Calculated properties

crystal; symmetry; case; method; remark; electron affinity [eV]
trigonal SrAg2Te2; P-3m1; (0001) face, Ag-terminated, with Te beneath, from the bulk band edges; r2SCAN+rVV10; -; 3.59
orthorhombic BaCo(SeO3)2; Pnma; (1 0 0) face, SeO2-terminated, with O beneath, from the bulk band edges; HSE06; -; 2.47
T′-neodymium cuprate; -; (0 0 1) face, terminated by a half-occupied layer of CuO2, with Nd beneath, from the bulk band edges; HSE06; 4f levels left out; 4.59
monoclinic CsBiGeS4; P2_1/c; (0 0 1) face, Cs-terminated, with S beneath, from the bulk band edges; HSE06; -; 1.71
AgCuCrF6; C2/c; (110) surface, ending in Cu (out of CuCrF) over 2 F (out of 3 F), F (out of 3 F), CrF (out of CuCrF) and F, from the bulk band edges; r2SCAN+U; -; 5.15
Er3CuSiS7; P63; (10-10) surface, ending in S over S and Er, from the bulk band edges; HSE06; 4f levels left out; 3.49
monoclinic barium selenite; P2_1/m; (1 1 -1) face, O-terminated, with SeO beneath, from the bulk band edges; r2SCAN; -; 1.65
tavorite iron fluorosulfate; C2/c; (1 1 -1) face, O-terminated, with S, O and 2 O beneath, from the bulk band edges; HSE06; -; 7.35
orthorhombic MgHg2Te3; Cmc2_1; (1 1 0) face, Hg2Te2-terminated, with MgHgTe2 beneath, from the bulk band edges; r2SCAN+rVV10; -; 4.59
monoclinic ordered Ga0.25Al0.75N; Pm; (0 1 1) face, Al2N2-terminated, with GaAlN2 beneath, from the bulk band edges; HSE06; -; 1.71
Cu2Al2TeS3; C2; (11-1) surface, ending in CuAlTeS over Cu, from the bulk band edges; r2SCAN; -; 3.90
hexagonal magnesium imide; P6/m; (11-20) face, terminated by 2 H, with MgNH beneath, from the bulk band edges; HSE06; -; 1.96